DFT results

Task: estimate the r²SCAN+U result for β-chromium phosphate in Cmcm (remark: without scattering by spins).
Answer: κL along a at 300 K (BTE, r2SCAN+U) 40.62 W/(m K), b-axis lattice thermal conductivity κl at T = 300 K from Boltzmann transport theory at the r²SCAN+U level 29.51 W/(m K), lattice thermal conductivity along the c axis at 300 K (BTE, r2SCAN+U) 29.97 W/(m K), largest eigenvalue of κ_lat (r2SCAN+U, phonon BTE, T = 300 K) 40.62 W/(m K) and r2SCAN+U BTE mean phonon thermal conductivity at 300 K neglecting phonon-isotope scattering 33.61 W/(m K)